crystal	space group	theory	computed direct band gap [eV]	computed E_gap with SO coupling [eV]
tetragonal Tl₂CuCdCl₆	I4/m, tetragonal	HSE06	2.21	2.21